First-principles data

RhSi in Pnma, Hf migration by the vacancy mechanism, on Rh's site, paired with a vacancy of Rh, axes b < a < c, rich limits set by the pure elements or spontaneous vacancies, ignoring other compounds by RPBE on r2SCAN geometries (remark: the same calculation in r2SCAN missed its lab check; may not be converged with the cell's size; an upper bound; diffusion in real samples may be far faster) → activation energy for diffusion including vacancy formation in the rhodium-rich limit 4.97 eV, activation energy for diffusion including vacancy formation in the silicon-rich limit 3.39 eV
cubic HfC in No. 225, Sn diffusion via vacancies, on Hf's site, paired with a vacancy of Hf, rich limits set by the pure elements or spontaneous vacancies, ignoring other compounds by RPBE on r2SCAN geometries (remark: the same calculation in r2SCAN missed its lab check; a lower resting form isn't counted; a lower path may be missing; diffusion in real samples may be far faster) → activation energy for diffusion including vacancy formation in the hafnium-rich limit 11.30 eV, activation energy for diffusion including vacancy formation in the carbon-rich limit 10.18 eV
Ru2Al3 in I4/mmm, Sb migration by the vacancy mechanism, starting from Sb on Ru's site and a vacancy of Ru, whose lowest pair has Sb moved to Al's site, rich limits set by the pure elements or spontaneous vacancies, ignoring other compounds by PBEsol on r2SCAN geometries (remark: the same calculation in r2SCAN missed its lab check; an upper bound; diffusion in real samples may be far faster) → activation energy for diffusion including vacancy formation in the ruthenium-rich limit 5.41 eV, activation energy for diffusion including vacancy formation in the aluminum-rich limit 3.73 eV
CuAl2 in I4/mcm, K migration by the vacancy mechanism, on Al's site, paired with a vacancy of Al, rich limits set by the pure elements or spontaneous vacancies, ignoring other compounds by r2SCAN (remark: this method missed its lab check; diffusion in real samples may be far faster) → activation energy for diffusion including vacancy formation in the copper-rich limit 1.58 eV, activation energy for diffusion including vacancy formation in the aluminum-rich limit 1.82 eV
trigonal Al3Ni2 in No. 164, Ca diffusion via vacancies, on Ni's site, paired with a vacancy of Ni, rich limits set by the pure elements or spontaneous vacancies, ignoring other compounds by r2SCAN (remark: this method missed its lab check; an upper bound; diffusion in real samples may be far faster) → activation energy for diffusion including vacancy formation in the nickel-rich limit 2.97 eV, activation energy for diffusion including vacancy formation in the aluminum-rich limit 1.37 eV
cubic CoSi2 in No. 225, Y diffusion via vacancies, on Co's site, paired with a vacancy of Co, rich limits set by the pure elements or spontaneous vacancies, ignoring other compounds by RPBE on r2SCAN geometries (remark: the same calculation in r2SCAN missed its lab check; diffusion in real samples may be far faster) → activation energy for diffusion including vacancy formation in the cobalt-rich limit 2.95 eV, activation energy for diffusion including vacancy formation in the silicon-rich limit 1.71 eV
ZrB2 in P6/mmm, Li migration by the vacancy mechanism, on Zr's site, paired with a vacancy of Zr, rich limits set by the pure elements or spontaneous vacancies, ignoring other compounds by r2SCAN (remark: this method missed its lab check; may not be converged with the cell's size; a lower, disordered structure isn't counted; diffusion in real samples may be far faster) → activation energy for diffusion including vacancy formation in the zirconium-rich limit 10.16 eV, activation energy for diffusion including vacancy formation in the boron-rich limit 6.96 eV
RhAl in Pm-3m, Nb migration by the vacancy mechanism, on Rh's site, paired with a vacancy of Rh, rich limits set by the pure elements or spontaneous vacancies, ignoring other compounds by PBEsol on r2SCAN geometries (remark: the same calculation in r2SCAN missed its lab check; an upper bound; diffusion in real samples may be far faster) → activation energy for diffusion including vacancy formation in the rhodium-rich limit 5.40 eV, activation energy for diffusion including vacancy formation in the aluminum-rich limit 3.46 eV
cubic Ir in No. 225, Rh diffusion via vacancies, on Ir's site, paired with a vacancy of Ir by optB86b-vdW on r2SCAN geometries (remark: the same calculation in r2SCAN missed its lab check on differences between solutes) → activation energy of diffusion with equilibrium vacancies 4.31 eV, diffusion activation energy at constant vacancy concentration 2.56 eV
Ni2Si in Pnma, Zr migration by the vacancy mechanism, on Ni's site, paired with a vacancy of Ni, axes b < a < c, rich limits set by the pure elements or spontaneous vacancies, ignoring other compounds by RPBE on r2SCAN geometries (remark: the same calculation in r2SCAN missed its lab check; an upper bound; diffusion in real samples may be far faster) → activation energy for diffusion including vacancy formation in the nickel-rich limit 2.39 eV, activation energy for diffusion including vacancy formation in the silicon-rich limit 1.62 eV
TiSi2 in Cmcm, Al migration by the vacancy mechanism, on Si's site, paired with a vacancy of Si, axes a < c < b, rich limits set by the pure elements or spontaneous vacancies, ignoring other compounds by optB86b-vdW on r2SCAN geometries (remark: the same calculation in r2SCAN missed its lab check; diffusion in real samples may be far faster) → activation energy for diffusion including vacancy formation in the titanium-rich limit 0.71 eV, activation energy for diffusion including vacancy formation in the silicon-rich limit 1.56 eV
hexagonal NbSi2 in No. 180, Mg diffusion via vacancies, on Si's site, paired with a vacancy of Si, rich limits set by the pure elements or spontaneous vacancies, ignoring other compounds by RPBE on r2SCAN geometries (remark: the same calculation in r2SCAN missed its lab check; diffusion in real samples may be far faster) → activation energy for diffusion including vacancy formation in the niobium-rich limit 2.24 eV, activation energy for diffusion including vacancy formation in the silicon-rich limit 3.03 eV